DFT results

According to rev-vdW-DF2, the reaction Ru(CH2CHCHCH2)(PhEt)* → Ru(PhEt)* + CH2CHCHCH2* on Ru(10-15) precovered with 11.8 H per nm² (1.69 nm² cell, PhEt: ethylbenzene) (remark: this method missed its lab check on clean surfaces' barriers) has a transition-state energy relative to the gas-phase reactant of -2.59 eV. According to rev-vdW-DF2, the reaction MoCp(CO)2(NO)* → Mo(cyclo[CCHCHCHCH])(CO)2(NO)* + H* on Mo(110) precovered with 4.6 NH per nm² (1.75 nm² cell) (remark: this method missed its lab check on clean surfaces' barriers; the barrier may be far too high, as the path may not begin at the reactant's lowest pose) has a transition-state energy relative to the gas-phase reactant of -4.19 eV and a transition-state destabilization relative to the clean surface, both energies referenced to the gas (positive = less stable) of -0.05 eV. According to r²SCAN+rVV10//rev-vdW-DF2, the reaction Ir(hfac)(CO)2* → Ir(CO)2* + hfac* on Ir(211) precovered with 7.7 CO per nm² (1.82 nm² cell, hfac: hexafluoroacetylacetonate) (remark: the same calculation in rev-vdW-DF2 missed its lab check on clean surfaces' barriers; only an estimate, as no saddle converged) has a transition-state energy relative to the gas-phase reactant of -1.83 eV and a transition-state destabilization relative to the clean surface, both energies referenced to the gas (positive = less stable) of 2.84 eV. According to r²SCAN+rVV10//rev-vdW-DF2, the reaction RhCp(CO)2* → RhCp(CO)* + CO* on Rh(100) (remark: the same calculation in rev-vdW-DF2 missed its lab check) has a transition-state energy relative to the gas-phase reactant of -4.61 eV.